Task: estimate the MACE-MPA-0 (machine-learned potential) result for cubic Cs2AgMnF6 (Fm-3m, no. 225) (remark: without LO-TO splitting).
Answer: ω_max(Γ) 360 cm-1

Q: What does DFT-PBE give for tetragonal CaSrAl7Ge (P4mm, no. 99)?
A: The volume per atom is 21.6 A^3/atom.